First-principles data

Calculations on tetragonal MoAg₈ (space group I4/mmm) with optB88-vdW yield a density of states within about 0.2 eV of the Fermi level of 0.524 states/eV per atom, a spin polarisation near the Fermi level of -16.97 % and a largest spin moment on one atom of 2.678 μB.
With DFT-HSE06, we obtain for cubic MgHf₃As₄ (space group Pm3̄m) a volume of 19.9 Å³/atom.